Simulation summary

[DFT-r2SCAN] Ru2NiAgAl6 [Amm2], neutral Ru vacancy (next to 9 Al, 1 Ni and 4 Ru), 30-atom cell, from the pure elements: formation energy E_f = 2.3 eV
[rMS-RPBEl] Ge3Si2 [I41/amd], neutral Ge interstitial, 30-atom cell, Ge-rich (remark: doubtful: it includes the strain energy of another functional's geometry): formation energy E_f = 3.6 eV
[DFT-PBEsol] tetragonal Ag₈Ga [I4/mmm, No. 139], neutral Ag vacancy defect (VAg) (next to 10 Ag and 2 Ga), in the gallium-rich limit, using a cell of 27 atoms: formation energy E_f = 0.8 eV
[HSE06+D3(BJ)] trigonal Hf₄S₇Se₃Sn [P3m1, No. 156], neutral Hf vacancy defect (VHf) (site 3 of 4), 45-site supercell, all Δμ = 0 relative to the elemental phases (remark: doubtful: it includes the strain energy of another functional's geometry): formation energy E_f = 7.8 eV
[DFT-PBEsol] V2Fe3Pt3 [Pmmm], neutral V-on-Fe antisite (site 1 of 3), 32-atom cell, from the pure elements (remark: doubtful): formation energy E_f = 0.4 eV
[DFT-r2SCAN] RbMgBiCl6 [P312], neutral Cl interstitial, 27-atom cell, from the pure elements: formation energy E_f = 1.1 eV
[DFT-r2SCAN] monoclinic AuSb₅Ti₁₀ [C2, No. 5], neutral Sb vacancy defect (VSb) (next to 2 Au and 8 Ti), 32-site supercell, all Δμ = 0 relative to the elemental phases: formation energy E_f = 3.1 eV
[rVV10] trigonal Hf₃SSe₉Zr₂ [P3m1, No. 156], neutral Hf on the Zr site (HfZr) (site 2 of 2), 45-site supercell, all Δμ = 0 relative to the elemental phases: formation energy E_f = 0.1 eV
[PET-OMat-S (machine-learned potential)] orthorhombic CaMg₂Rh [Pnma, No. 62], neutral Mg on the Ca site (MgCa), 32-site supercell, all Δμ = 0 relative to the elemental phases: formation energy E_f = 0.4 eV
[r²SCAN+rVV10] Sr2ZrTiO6 [C2/m], neutral Ti-on-Sr antisite, 30-atom cell, from the pure elements (remark: doubtful: it includes the strain energy of another functional's geometry): formation energy E_f = 3.6 eV
[AM05] Pt7PdGe2Si6 [Pm], neutral Ge vacancy (next to 6 Pt and 2 Si), 32-atom cell, from the pure elements (remark: doubtful: it includes the strain energy of another functional's geometry): formation energy E_f = 1.2 eV
[DFT (LDA)] monoclinic AlNi₆Te₂ [Cm, No. 8], neutral Al vacancy defect (VAl), 36-site supercell, all Δμ = 0 relative to the elemental phases (remark: doubtful: it includes the strain energy of another functional's geometry): formation energy E_f = 4.4 eV
[SevenNet-0 (machine-learned potential)] cubic CoMnSnTi [F4̄3m, No. 216], neutral Mn on the Ti site (MnTi), 32-site supercell, all Δμ = 0 relative to the elemental phases: formation energy E_f = 1.6 eV
[DFT-PBEsol] SnB2TiO6 [R-3], neutral O vacancy, 40-atom cell, from the pure elements: formation energy E_f = 5.7 eV
[DFT-HSE06] Ba3AgSb2O9 [P-3m1], neutral H interstitial, 45-atom cell, from the pure elements (remark: doubtful: it includes the strain energy of another functional's geometry): formation energy E_f = -1.8 eV
[rVV10] Mo3ReS6Te2 [Pmm2], neutral Te interstitial, 24-atom cell, from the pure elements: formation energy E_f = 3.2 eV
[DFT-HSE06] rhombohedral C₅HfTi₃W [R3m, No. 160], neutral Ti on the W site (TiW), 40-site supercell, all Δμ = 0 relative to the elemental phases (remark: doubtful: it includes the strain energy of another functional's geometry): formation energy E_f = -2.3 eV
[rMS-RPBEl] tetragonal GaNSc₂Y [P4/mmm, No. 123], neutral Y on the Sc site (YSc), 30-site supercell, all Δμ = 0 relative to the elemental phases (remark: doubtful: it includes the strain energy of another functional's geometry): formation energy E_f = 0.4 eV
[DFT-PBEsol] CaIr2SiGe [I4mm], neutral Ir vacancy, 25-atom cell, from the pure elements: formation energy E_f = 2.0 eV
[DFT-HSE06] orthorhombic AgKPRb [Amm2, No. 38], neutral Ag vacancy defect (VAg), 32-site supercell, all Δμ = 0 relative to the elemental phases (remark: doubtful: it includes the strain energy of another functional's geometry): formation energy E_f = 1.8 eV
[r²SCAN+rVV10] WMo3Se3Te5 [P1], neutral Te vacancy (site 5 of 5), 24-atom cell, from the pure elements: formation energy E_f = 2.8 eV
[MS1] tetragonal Au₄Ba₃La [P4/mmm, No. 123], neutral La on the Ba site (LaBa) (8-fold site), 32-site supercell, all Δμ = 0 relative to the elemental phases (remark: doubtful: it includes the strain energy of another functional's geometry): formation energy E_f = -0.2 eV
[optB88-vdW] CdZn3Te4 [P-4m2], neutral Cd vacancy, 32-atom cell, from the pure elements (remark: doubtful: it includes the strain energy of another functional's geometry): formation energy E_f = 1.7 eV
[DFT (LDA)] tetragonal GaMg₆Sn [P4/mmm, No. 123], neutral Ga on the Mg site (GaMg) (next to 4 Ga and 8 Mg), 32-site supercell, all Δμ = 0 relative to the elemental phases: formation energy E_f = -0.2 eV